Simulation summary

Formula	Symmetry	Case	Theory	Remark	Weak-field ordinary Hall coefficient at 295 K [×10⁻¹⁰ m³/C]
Heusler Ni$_{2}$TiGa	Fm$\bar{3}$m	r2SCAN-relaxed structure	HSE06 + Boltzmann transport with a constant relaxation time	the same calculation in r2SCAN missed its lab check on Hall coefficients for a constant mean free path; the lattice has imaginary phonons at 295 K in one or more functionals; the mean Hall coefficient's sign depends on the scattering that is assumed	1.14